compound & symmetry & method & remark & result \\
\hline
GaAlB2AsP3 & Pm & PET-OMat-S (machine-learned potential) & - & bulk modulus 101 GPa \\
ScSnIO6 & P312 & DFT (PBEsol) & doubtful & mean electronic relative permittivity 6.085; long-wavelength refractive index (mean over directions) 2.467 \\